Compound; System; Method; Bader charge of the reacting Ti atom at the transition state [e]; Bader charge of the reacting O atom at the transition state [e]; Bader charge of the reacting Mo atom at the transition state [e]; Bader charge of the reacting Cl atom at the transition state [e]
pristine (100) surface of TiN; "reaction [CHO2]* + MoO2Cl2 → Cl* + [CHO2]MoO2Cl* at a full inhibitor layer of HCOOH (bound by HCOOH → CHO2* + ½ H2; 5.6 per nm²), less one molecule per cell,, 1.78 nm² supercell"; r²SCAN+rVV10; 1.89; -1.25; 2.37; -0.59